When the gas-phase dissociative electron attachment e⁻ + YH(NHMe)2 → YH(NHMe) + NHMe⁻ is calculated with CCSD(T)//ωB97X-D3(BJ) (remark: not checked against measurements), the thermochemical threshold energy at 0 K is 3.54 eV.
We ran B2GP-PLYP-D3(BJ)//ωB97X-D3(BJ) on dissociative electron attachment to gas-phase Si(SiH3)Cl3 producing SiCl3⁻ and SiH3 (remark: not checked against measurements) and found that its thermochemical threshold energy at 0 K is 0.44 eV.
We ran ωB97M-V//ωB97X-D3(BJ) on the gas-phase dissociative electron attachment e⁻ + V(NEtMe)3 → V(NEtMe)2⁻ + NEtMe (remark: not checked against measurements) and found that its thermochemical threshold energy at 0 K is 2.77 eV.
When dissociative electron attachment to gas-phase C2H5Cl producing CH2Cl⁻ and CH3 (parent molecule: chloroethane) is calculated with ωB97M-V//ωB97X-D3(BJ) (remark: not checked against measurements), the thermochemical threshold energy at 0 K is 3.12 eV.
We ran ωB97M-V//ωB97X-D3(BJ) on the gas-phase dissociative ionization e⁻ + tBu-amd → (CH3)3CNCNC(CH3)3 + CH3⁺ + 2 e⁻ (parent molecule: the neutral radical of the N,N'-di-tert-butylacetamidinato ligand) (remark: not checked against measurements) and found that its thermochemical threshold energy at 0 K is 10.38 eV.
When the gas-phase dissociative electron attachment e⁻ + AlEt2Cl → AlEt2⁻ + Cl is calculated with CCSD(T)//ωB97X-D3(BJ) (remark: not checked against measurements), the thermochemical threshold energy at 0 K is 4.19 eV.
When the gas-phase dissociative ionization e⁻ + InEtCl2 → InEtCl + Cl⁺ + 2 e⁻ is calculated with PBE0-D3(BJ)//ωB97X-D3(BJ) (remark: not checked against measurements), the thermochemical threshold energy at 0 K is 16.80 eV.
We ran B2GP-PLYP-D3(BJ)//ωB97X-D3(BJ) on electron-impact dissociative attachment of SiHF2Br gas forming SiHF2 and Br⁻ (remark: not checked against measurements) and found that its thermochemical threshold energy at 0 K is 0.92 eV.
When the gas-phase dissociative ionization e⁻ + TeMe(SH) → TeMe + SH⁺ + 2 e⁻ is calculated with CCSD(T)//ωB97X-D3(BJ) (remark: not checked against measurements), the thermochemical threshold energy at 0 K is 12.51 eV.
We ran B2GP-PLYP-D3(BJ)//ωB97X-D3(BJ) on dissociative electron attachment to gas-phase W(CO)5(OH2) producing W(CO)4(OH2)⁻ and CO (remark: not checked against measurements) and found that its thermochemical threshold energy at 0 K is 0.51 eV.
When dissociative electron attachment to gas-phase SiF(SH) forming SH⁻ and SiF is calculated with ωB97M-V//ωB97X-D3(BJ) (remark: not checked against measurements), the thermochemical threshold energy at 0 K is 1.54 eV.
We ran CCSD(T)//ωB97X-D3(BJ) on the gas-phase dissociative electron attachment e⁻ + HfCl(NMe2) → HfCl⁻ + NMe2 (remark: not checked against measurements; the spin-orbit correction may lower a closed shell slightly too much) and found that its thermochemical threshold energy at 0 K is 3.80 eV.
When dissociative ionization of gaseous RuH2Cl by electron impact to give rearranged RuH2⁺, neutral Cl and 2 outgoing electrons is calculated with ωB97M-V//ωB97X-D3(BJ) (remark: not checked against measurements; a species has a lower, rearranged form), the thermochemical threshold energy at 0 K is 10.72 eV.
When the gas-phase dissociative ionization e⁻ + SnF4(PH3) → SnF4⁺ + PH3 + 2 e⁻ is calculated with B2GP-PLYP-D3(BJ)//ωB97X-D3(BJ) (remark: not checked against measurements), the thermochemical threshold energy at 0 K is 14.86 eV.
We ran PBE0-D3(BJ)//ωB97X-D3(BJ) on the gas-phase dissociative electron attachment e⁻ + aniline → C6H6N⁻ (SMILES [NH]c1ccccc1) + H (remark: not checked against measurements) and found that its thermochemical threshold energy at 0 K is 2.28 eV.
We ran r2SCAN-D4//ωB97X-D3(BJ) on the gas-phase dissociative ionization e⁻ + Nb(NtBu)H → NbH + NtBu⁺ (rearranged) + 2 e⁻ (remark: not checked against measurements) and found that its thermochemical threshold energy at 0 K is 11.15 eV.
We ran r2SCAN-D4//ωB97X-D3(BJ) on the dipolar dissociation (DD) channel e⁻ + ZrCl(OH)2 → Cl⁻ + [Zr(OH)2]⁺ + e⁻ (gas phase) (remark: not checked against measurements) and found that its thermochemical threshold energy at 0 K is 8.00 eV.
When the gas-phase dissociative ionization e⁻ + Si(iPr)Cl2 → SiCl2 + iPr⁺ + 2 e⁻ is calculated with CCSD(T)//ωB97X-D3(BJ) (remark: not checked against measurements), the thermochemical threshold energy at 0 K is 9.18 eV.
When the dipolar dissociation (DD) channel e⁻ + WF4Cl2 → F⁻ + [WF3Cl2]⁺ + e⁻ (gas phase) is calculated with r2SCAN-D4//ωB97X-D3(BJ) (remark: not checked against measurements), the thermochemical threshold energy at 0 K is 9.92 eV.
We ran B2GP-PLYP-D3(BJ)//ωB97X-D3(BJ) on the gas-phase dissociative ionization e⁻ + MoCl2(OEt) → MoCl2 + OEt⁺ (rearranged) + 2 e⁻ (remark: not checked against measurements) and found that its thermochemical threshold energy at 0 K is 10.29 eV.
We ran PBE0-D3(BJ)//ωB97X-D3(BJ) on the gas-phase dissociative ionization e⁻ + FeCp(NH2) → Fe(NH2)⁺ + Cp + 2 e⁻ (remark: not checked against measurements) and found that its thermochemical threshold energy at 0 K is 10.72 eV.
When the gas-phase dissociative ionization e⁻ + (CF3)2C=CH2 → CF3C(CF2)CH2 + F⁺ + 2 e⁻ (parent molecule: hexafluoroisobutene) is calculated with B2GP-PLYP-D3(BJ)//ωB97X-D3(BJ) (remark: this method's mean absolute error is over its lab check's limit), the thermochemical threshold energy at 0 K is 22.19 eV.
We ran r2SCAN-D4//ωB97X-D3(BJ) on the gas-phase ion-pair formation e⁻ + SbH2Me → SbH2⁻ + CH3⁺ + e⁻ (remark: not checked against measurements) and found that its thermochemical threshold energy at 0 K is 11.05 eV.
When the gas-phase dissociative electron attachment e⁻ + Nb(NtBu)Cl → Nb(NtBu) + Cl⁻ is calculated with B2GP-PLYP-D3(BJ)//ωB97X-D3(BJ) (remark: not checked against measurements), the thermochemical threshold energy at 0 K is 1.30 eV.
When the gas-phase dissociative ionization e⁻ + GeCl2(thf) → GeCl(thf) + Cl⁺ + 2 e⁻ (thf: tetrahydrofuran) is calculated with B2GP-PLYP-D3(BJ)//ωB97X-D3(BJ) (remark: not checked against measurements), the thermochemical threshold energy at 0 K is 17.01 eV.
We ran ωB97M-V//ωB97X-D3(BJ) on the dissociative attachment of a free electron to MoCl(CO)3 (gas phase, products Mo(CO)3⁻ and Cl) (remark: not checked against measurements; unsure, as CCSD(T) disagrees) and found that its thermochemical threshold energy at 0 K is 2.70 eV.
When the gas-phase dissociative ionization e⁻ + GeCl3(OPh) → GeCl3⁺ + OPh + 2 e⁻ is calculated with B2GP-PLYP-D3(BJ)//ωB97X-D3(BJ) (remark: not checked against measurements; spin-contaminated), the thermochemical threshold energy at 0 K is 11.57 eV.
We ran r2SCAN-D4//ωB97X-D3(BJ) on dissociative ionization of gaseous C2H5Cl by electron impact to give rearranged CH2ClCH2⁺, neutral H and 2 outgoing electrons (parent molecule: chloroethane) and found that its thermochemical threshold energy at 0 K is 11.77 eV.
We ran ωB97M-V//ωB97X-D3(BJ) on the gas-phase dissociative ionization e⁻ + AlH(vinyl) → Al(vinyl) + H⁺ + 2 e⁻ (remark: not checked against measurements) and found that its thermochemical threshold energy at 0 K is 15.27 eV.
We ran B2GP-PLYP-D3(BJ)//ωB97X-D3(BJ) on the gas-phase ion-pair formation e⁻ + AlH(SMe) → AlH⁺ + SMe⁻ + e⁻ (remark: not checked against measurements) and found that its thermochemical threshold energy at 0 K is 8.80 eV.
We ran B2GP-PLYP-D3(BJ)//ωB97X-D3(BJ) on the gas-phase dissociative electron attachment e⁻ + SiMe(OMe) → Si(OMe) + CH3⁻ (remark: not checked against measurements) and found that its thermochemical threshold energy at 0 K is 3.11 eV.
When the dissociative attachment of a free electron to GeH(OH)3 (gas phase, products Ge(OH)3⁻ and H) is calculated with r2SCAN-D4//ωB97X-D3(BJ) (remark: not checked against measurements), the thermochemical threshold energy at 0 K is 0.98 eV.